Simulation summary

formula; space group; functional; calculated least direct gap [eV]
Ti2O3F2; No. 141; HSE06 hybrid DFT; 4.05